Computed values

(100)-oriented LiF surface, ligand transfer F* + Htfac → tfac* + HF (tfac = trifluoroacetylacetonate), which hands tfac to a top Li atom (originally bonded to 5 F), 1.18 nm² cell | r2SCAN+rVV10 (remark: the saddle may be that of another motion) | O-Li separation at the saddle point (bond formed in the reaction) 2.00 Å | H-F separation at the saddle point (bond formed in the reaction) 0.95 Å | H-O separation at the saddle point (bond broken in the reaction) 2.30 Å | lower bound on ν‡, the imaginary frequency at the saddle point 497 cm-1